DFT results

crystal	space group	system	theory	remark	result
LiCuO2	P42/mmc	-	DFT (r2SCAN)	-	mass per unit volume 4.36 g/cm³; E_coh 4.00 eV/atom
ScGe	Cmcm	-	DFT (r2SCAN)	-	formation energy per atom -0.90 eV/atom
Li3PO2F4	Ama2	compare: mixture	RPBE against the same mixture	-	RPBE formation energy with respect to the mixture of competing phases -11 meV per atom
In2PS	Amm2	-	hybrid DFT (HSE06)	-	calculated VBM–CBM gap 1.71 eV
Cu2PtBr6 (copper platinum bromide)	P-31m	-	r²SCAN+rVV10	-	net spin moment 0.00 Bohr magnetons per atom
CrMoCl6 (chromium molybdenum chloride)	R3	-	DFT-PBE	-	mass per unit volume 2.67 g/cm³; signed distance to the hull of all other phases (positive above) 29 meV per atom; E_coh 3.42 eV/atom
Ba3Zn2As4	C2/m	-	DFT (r2SCAN)	-	mass per unit volume 5.52 g/cm³; signed distance to the hull of all other phases (positive above) 5 meV per atom; E_coh 3.33 eV/atom; N(EF) 0.09 per eV per atom
PBr3 (phosphorus tribromide)	R-3	-	r²SCAN+D4	-	volume per atom 33.9 Å³ per atom
KSn2I5	Ima2	-	r²SCAN+rVV10	-	volume per atom 37.9 Å³ per atom
GdFe4Ni2Ga6	Immm	-	DFT (r2SCAN)	-	net spin moment 0.00 Bohr magnetons per atom
GaClF2	C2/m	-	r²SCAN+rVV10	-	net spin moment 0.00 Bohr magnetons per atom
ScUO4 (scandium uranium oxide)	P21/c	-	DFT (r2SCAN)	-	volume per atom 13.6 Å³ per atom
Rb2KTlTe4 (rubidium potassium thallium telluride)	P-6m2	-	hybrid DFT (HSE06)	-	calculated VBM–CBM gap 1.42 eV
MnCuGe	F-43m	-	DFT (r2SCAN)	-	highest magnetic moment on any atom 3.91 Bohr magnetons; μ0M 0.95 T; absolute value of the spin polarization at EF 96 %; energy gain of the FM state over the most stable alternative spin configuration 117.8 meV per magnetic atom
IrPb2 intermetallic	I4/mmm	-	DFT-PBE	-	volume per atom 25.0 Å³ per atom
Zr2Co2In intermetallic	P4/mbm	nonmagnetic calculation	DFT (r2SCAN)	-	modulus of rigidity 59 GPa; elastic modulus 156 GPa
BeK4Te3O12	R-3m	-	DFT (r2SCAN)	-	net spin moment 0.00 Bohr magnetons per atom
InCl (indium(I) chloride)	R3m	-	r²SCAN+rVV10	-	net spin moment 0.00 Bohr magnetons per atom
Rb2O (rubidium oxide)	P42/mnm	-	r²SCAN+rVV10	-	net spin moment 0.00 Bohr magnetons per atom
LaYbAlO4 (lanthanum ytterbium aluminum oxide)	I4mm	-	DFT (r2SCAN)	-	mass per unit volume 7.92 g/cm³; signed distance to the hull of all other phases (positive above) 43 meV per atom; E_coh 6.44 eV/atom
Ce2W9O28	I4/mmm	-	DFT (r2SCAN)	the magnetic order is undecided	highest magnetic moment on any atom 0.97 Bohr magnetons; μ0M 0.05 T; absolute value of the spin polarization at EF 46 %; energy gain of the FM state over the most stable alternative spin configuration 0.0 meV per magnetic atom
YCrSiO5	C2/c	-	r²SCAN+U	-	volume per atom 11.2 Å³ per atom
Na3LaSb2 (sodium lanthanum antimonide)	Pmn21	-	hybrid DFT (HSE06)	-	calculated VBM–CBM gap 1.30 eV
Ga3Te4I2Br9	P1	-	r²SCAN+rVV10	-	mass per unit volume 4.16 g/cm³; E_coh 2.56 eV/atom
Ba3Er4O9 (barium erbium oxide)	R3	-	hybrid DFT (HSE06)	-	mass per unit volume 7.70 g/cm³; signed distance to the hull of all other phases (positive above) -2 meV per atom
Gd6AlSb2	P-62m	-	DFT-PBE	-	calculated VBM–CBM gap 0.00 eV
CuBi2O4Br	C2/m	nonmagnetic calculation	r²SCAN+rVV10	-	calculated smallest direct gap 1.16 eV
Ti4CrGa3 intermetallic	I4/mcm	double counting: fixed, kelvin: 600	PBEsol+DMFT at 600 K with a fixed double counting, paramagnetic	-	energy gap from paramagnetic DMFT 0.0 eV; m*/m_band (DMFT) 1.4; linear specific-heat coefficient γ (DMFT, per f.u.) 34.1 mJ/(mol K²); largest long-lived local moment of the paramagnet along a single axis from dynamical mean-field theory 0.9 Bohr magnetons; largest unscreened (instantaneous) local moment along one axis within DMFT 2.36 Bohr magnetons
NbMn6Ga2Ge4 (niobium manganese gallium germanide)	P6/mmm	-	DFT (r2SCAN)	-	highest magnetic moment on any atom 2.58 Bohr magnetons; μ0M 0.00 T; absolute value of the spin polarization at EF 0.0 %; energy gain of the FM state over the most stable alternative spin configuration -23.1 meV per magnetic atom
MnSbO2(OH)	Cc	-	hybrid DFT (HSE06)	-	mean altermagnetic spin-splitting energy calculated with the HSE06 hybrid functional 0.051 eV
BiLaOSe2	R-3m	-	r²SCAN+rVV10	-	net spin moment 0.00 Bohr magnetons per atom
TlAg3Te2 (thallium silver telluride)	Pm	-	DFT-PBE	-	net spin moment 0.00 Bohr magnetons per atom